Simulation summary

| compound | symmetry | case | method | remark | result |
|---|---|---|---|---|---|
| surface-hydroxylated m-HfO2(-111) (2.3 OH_t and 2.3 OH_br per nm²) | - | surface Hf atom (bonded to 7 O, and to F of the adsorbate; 1.9 Å below the adsorbate-free surface's top heavy atom) beside reacted ClF3 (split into ClF2 (on Hf) and F (on Hf)), adsorbed at a surface density of 0.76 × 10¹⁴ per cm² | HSE06 ΔSCF on r2SCAN+rVV10 geometries | its lab check passed, but had no case like this; its calibration, in a metal, may not carry over; other products may be lower; less sure for a transition metal in a compound | core-level Hf 4f7/2 binding energy (from the vacuum level of the adsorbate-free surface, calibrated to one measured line) 21.97 eV |
| amorphous In-Ga-O with In:Ga = 3:1 | - | O atom (bonded to 4 In; 3.49 Å from the defect) at interstitial H (charge -1; as H on metal; nearest metals In at 1.9 Å, In at 2.0 Å, Ga at 2.8 Å, Ga at 3.2 Å and In at 3.4 Å) | DFT-r2SCAN | not checked against measurements; a learned potential made the glass; usually not the lowest form at this charge; without the cell's charged background, about 0.2 eV higher per unit of positive charge; with the core hole its sign may differ | initial-state O 1s binding-energy shift (relative to its element's mean in the defect-free film) 0.14 eV; initial-state O 1s binding-energy shift (relative to the same atom without the defect) 0.04 eV |
| 180° domain wall on the (21-30) plane in wurtzite ZnSe | - | IDB* wall with one kink per 2.5 unit cells, moving by kink propagation, +3% biaxial strain in the basal plane | r2SCAN+rVV10 | - | mean bond length of Zn (inside a domain) 2.479 Å; mean bond length of Zn (at the wall) 2.482 Å; mean bond length of Zn (at the moving wall's transition state) 2.476 Å |
| amorphous In-Ga-Zn oxide (In:Ga:Zn = 1:1:4) | - | Zn atom (bonded to 3 O and 1 H; to 4 O without the defect; 1.77 Å from the defect) at an O vacancy holding one H (charge +1; as H on metal; the missing O was bonded to 4 Zn; nearest metals Zn at 2.0 Å, Zn at 2.0 Å, Zn at 2.0 Å, Zn at 3.0 Å and Zn at 3.4 Å) | DFT-r2SCAN | such values missed their lab check; a learned potential made the glass | quadrupole coupling C_Q of ⁶⁷Zn -13.0 MHz; field-gradient asymmetry η 0.62 |
| α-Si3N4 | P31c | Nb on Si's site, on the 6c site with 4 N neighbours at a mean 1.74 Å | DFT-HSE06 | less sure for a partly filled d or f shell; the host's gap may be too narrow; this method missed its lab check | transition level above valence band (+1/0) 2.87 eV; transition level below conduction band (+1/0) 3.27 eV; transition level above valence band (0/-1) 3.97 eV; transition level below conduction band (0/-1) 2.16 eV; transition level above valence band (-1/-3) 5.50 eV; transition level below conduction band (-1/-3) 0.63 eV |
| the aqueous reaction SiF3(OSi(OSiH3)3) + H3PO4 → SiF3(OP(O)(OH)2) + Si(OH)(OSiH3)3 | - | undissociated molecules at 1 mol/L in pure water, no explicit solvent | ωB97M-V/C-PCM//B3LYP-D4 | checked against only a few measurements | Gibbs energy of reaction at 25 °C 20.7 kJ/mol |
| gaseous RhCp(C2H4)2⁺ | - | doublet, cation of: (cyclopentadienyl)bis(ethylene)rhodium | ωB97X-D3(BJ) | - | Hirshfeld charge on the Rh atom 0.43 e; Hirshfeld charge on the cyclopentadienyl ligand 0.27 e; least positive Hirshfeld charge on one ethylene ligand 0.14 e; most positive Hirshfeld charge on one ethylene ligand 0.16 e; Hirshfeld spin population on the Rh atom 0.56; Hirshfeld spin population on the cyclopentadienyl ligand 0.27 |
| H–Si(111) (one Si–H bond per top-layer atom) | - | surface Si atom (bonded to 3 Si, and to O of the adsorbate; level with the adsorbate-free surface's top heavy atom) beside reacted acetylacetone (enol) (turned into C5H9O2 (with H from the slab, on Si)), adsorbed at a surface density of 0.87 × 10¹⁴ per cm² | PBEsol ΔSCF on r2SCAN+rVV10 geometries | other products may be lower | core-level Si 2p3/2 binding energy (from the vacuum level of the adsorbate-free surface, calibrated to one measured line) 104.83 eV; core-level Si 2p3/2 binding-energy shift (relative to the substrate's own line) 0.71 eV |
| the gas-phase dissociative electron attachment e⁻ + W(CO)3(N2) → W(CO)2(N2)⁻ + CO | - | - | r2SCAN-D4//ωB97X-D3(BJ) | not checked against measurements | thermochemical threshold energy at 0 K 0.78 eV |
| gaseous GaH(AsH3) | - | name: (arsine)hydridogallium | CCSD(T)//ωB97X-D3(BJ) | not checked against measurements | vertical ionization energy 7.88 eV; adiabatic ionization energy 7.46 eV; vertical electron affinity 0.13 eV; adiabatic electron affinity 0.23 eV; anion vertical detachment energy 0.33 eV |
| reaction AlH3(N(CH3)3)* → AlH3* + N(CH3)3* on Al-terminated θ-CuAl2(001) precovered with 1.1 acac per nm² | - | 1.83 nm² cell, acac: acetylacetonate | r2SCAN+rVV10//rev-vdW-DF2 | the same calculation in rev-vdW-DF2 missed its lab check on clean surfaces' barriers; only an estimate, as no saddle converged | activation barrier from the adsorbed reactant 1.14 eV; energy of the transition state relative to the gas-phase reactant -0.72 eV |
| gas-phase reaction Sr(dmap)2 → Sr(dmap) + dmap | - | dmap: 1-dimethylamino-2-propoxo | ωB97M-V//PBE0-D3(BJ) | not checked against measurements | bond dissociation enthalpy at 298 K 441.9 kJ/mol; Gibbs energy of reaction at 298 K and 1 bar 377 kJ/mol; Gibbs energy of reaction at 500 K and 1 bar 330 kJ/mol; Gibbs energy of reaction at 700 K and 1 bar 283 kJ/mol |
| N,N'-diisopropylacetamidine adsorbed on bare Cu(111) | - | molecular adsorbate, areal density 0.67 nm⁻² | rev-vdW-DF2 | the same calculation in r2SCAN+rVV10 missed its lab check | adsorption energy (negative if bound) -0.82 eV |
| aqueous cleavage of the Si-Si bond of SiH3-SiH3 (a cluster model of silicon) by HF with HCl | - | extra explicit H2O: 3, etchant: 1 mol/L, preassociated, pathway: direct, no adduct | PBE0-D3(BJ)/SMD//B3LYP-D4 | this method missed its lab check; the change with temperature is unreliable | log10 of the Eyring rate per bond in s⁻¹ (80 °C, 1 mol/L of preassociated etchant) -5.5 |
| 6-atom Mo cluster on bare Si0.5Ge0.5(100), with buckled dimers (p(2×2)) | - | without surface reaction | rev-vdW-DF2 | the same calculation in r2SCAN+rVV10 missed its lab check; may include a change of the surface itself; an atom lies within the surface; a larger cell may hold a lower, longer shape; rests on an intact structure that is metastable against reacting with the surface; the flat form isn't level | energy of the heaped or upright form less the flat-lying form -1.64 eV |
| aqueous conversion of [Zr(O2)(OH)3(H2O)]⁻ (roughly trigonal prismatic, singlet, ligand bound by 2 O) to [Zr(O2)(OH)3]⁻ (trigonal bipyramidal, singlet, ligand bound by 2 O) | - | balanced by liquid water; ligand, in any protonation state: peroxide | r2SCAN-D4/SMD//B3LYP-D4 with no outer waters | not checked against measurements | standard Gibbs energy change at 25 °C 6.3 kJ/mol |
| amorphous 2:1:3 indium-gallium-zinc oxide | - | 90 O atoms, quenched, defect-free, sample ID 1 | DFT-r2SCAN | such values missed their lab check; a learned potential made the glass | mean size of the quadrupole coupling C_Q of ¹⁷O (over all) 2.90 MHz; mean size of the quadrupole coupling C_Q of ¹⁷O (over the 21 bonded to 3 metals) 4.27 MHz; mean size of the quadrupole coupling C_Q of ¹⁷O (over the 68 bonded to 4 metals) 2.50 MHz |
| amorphous 3:2:1 indium-gallium-zinc oxide | - | O atom (bonded to 3 In and 1 Ga; 2.74 Å from the defect) at interstitial H (charge +1; as a hydroxyl; nearest metals Ga at 2.4 Å, In at 2.6 Å, Zn at 2.6 Å, Ga at 2.8 Å and In at 3.1 Å) | DFT-r2SCAN | such values missed their lab check; a learned potential made the glass | quadrupole coupling C_Q of ¹⁷O -2.45 MHz; field-gradient asymmetry η 0.23 |
| amorphous SiO2 of low density | - | one Ne atom, at one cell's lowest site, centred 3.08 Å from the nearest atom of the undisturbed glass, closest contact Ne to O 3.08 Å | r2SCAN on r2SCAN+rVV10 geometries | not checked against measurements; the glass is a bond-switching model | solution energy (from the free gas, negative if bound) -0.06 eV |
| gas-phase reaction Os(CO)5 → Os(CO)4 + CO | - | - | CCSD(T)//PBE0-D3(BJ) | - | bond dissociation enthalpy at 298 K 158.4 kJ/mol |
| aluminum arsenide (AlAs) | - | F incorporated on the As sublattice, neutral, off-site F, vacancy–interstitial-like, defect concentration 1×10²⁰ cm⁻³ | r2SCAN + T-matrix and Boltzmann transport | this method missed its lab check | lattice thermal conductivity at 200 K 40.6 W/(m K); lattice thermal conductivity at 400 K 24.9 W/(m K); lattice thermal conductivity at 600 K 18.7 W/(m K) |
| α-germanium monotelluride | R3m | interstitial Co atom, chemical potentials referenced to the elemental phases | rev-vdW-DF2 with HSE06 band edges | a lower state may be missing; not checked against measurements | formation energy with Fermi level in mid gap 1.12 eV; most stable charge with Fermi level in mid gap -1 e |
| subsurface C migration toward the (0001) surface of Ru | - | 1.7 C/nm², most stable site at 2.15–4.3 Å depth → most stable site at depth ≤ 2.15 Å | BEEF-vdW on rescaled rev-vdW-DF2 geometries | - | overall barrier (without zero-point energy) 1.85 eV |
| gallium(III) phosphide (GaP) | - | W incorporated on the Ga sublattice, total spin moment of 1 μB in the 0 charge state and 0 μB in the -1 charge state | r2SCAN + one-dimensional multiphonon theory with HSE06 coupling | other routes probably dominate; such values missed their lab check badly, and real capture can be far faster | direct multiphonon capture cross-section at 300 K (electron capture at charge 0) 8.6e-24 cm² |